{"formula": "reaction of [Ga(H2O)6]³⁺ with C6H5N3 in water to yield [Ga(C6H5N3)(H2O)5]³⁺ and H2O", "case": "ligand, in any protonation state: benzotriazole", "xc": "PBE0-D3(BJ)/SMD//B3LYP-D4 with no outer waters", "remark": "the same calculation in ωB97M-V/SMD missed its lab check; the method's mean absolute error on like measurements is 8.8 log units", "log₁₀ K_bind (25 °C)": 1.6}
{"formula": "bare Cu(111)", "case": "ordered monolayer of the thiol C10H5F17S (R-SH → RS* + ½ H2, R = 1H,1H,2H,2H-perfluorodecyl), 2.6 molecules per nm², 1 per cell", "xc": "r2SCAN+rVV10 on rev-vdW-DF2 geometries", "remark": "not checked against measurements", "work function of the surface without the monolayer [eV]": 4.97}
{"formula": "β-N4Si3", "sg": "P6_3/m, #176", "case": "Si_{N}–V_{N}, charge -3, spin 1/2, on the N site with 3 Si at a mean 1.74 Å and the N site with 3 Si at a mean 1.74 Å, about C1 symmetry, nucleus: Si with 3 N at 1.74 to 1.79 Å and 1 Si at 2.20 Å, 4.74 Å from the atom with the most spin", "xc": "DD-PBE0 on HSE06 geometries", "remark": "the isotropic part lacks core polarization", "Fermi-contact hyperfine coupling a for silicon-29 [MHz]": -111, "²⁹Si anisotropic HFCC A_aniso (A∥ = A_iso + 2A_aniso) [MHz]": -4.48}
{"formula": "anatase TiO2", "case": "(112) film at +2% biaxial strain, space group C2/c", "xc": "DFT (PBEsol)", "remark": "not checked against measurements", "energy of the strained cell relative to the stress-free cell [meV per formula unit]": 19.0, "in-plane stress (σxx + σyy)/2 (tensile positive) [GPa]": 4.5}